CH3I adsorbed on Al-terminated Al3Ta(110) was studied in rev-vdW-DF2, where its shortest bond from adsorbate I to surface Al equals 3.00 Å, its longest C-H bond length within the adsorbate equals 1.10 Å and its C-I bond length within the adsorbate equals 2.17 Å.
Within rev-vdW-DF2, atomic I adsorbed on Al-terminated θ-CuAl2(001) is found to have a shortest bond from adsorbate I to surface Al of 2.79 Å.